| Formula | Symmetry | System | Method | Remark | Highest zone-center phonon [cm-1] |
|---|---|---|---|---|---|
| thallium bismuth sulfide | R-3m | uniaxial strain ε = -3.6% along [11-20] | PET-OMat-S (machine-learned potential) | without LO-TO splitting | 240 |